Simulation summary

Formula, Symmetry, Case, Method, Result
TaNb5As2P4, Imm2, "-3% biaxial strain in the (001) plane, other dimensions held", DFT-HSE06, calculated VBM–CBM gap 0.00 eV
Al7Ca2Cd, No. 99, -, PET-OMAD-S (machine-learned potential), volume 21.0 A^3/atom
CaPd2Zn2, No. 139, -, PET-MAD-S 1.6 (machine-learned potential), volume 18.7 A^3/atom
Mg2Hg4Se5S, Cm, -, DFT-r2SCAN, me* 0.07 mₑ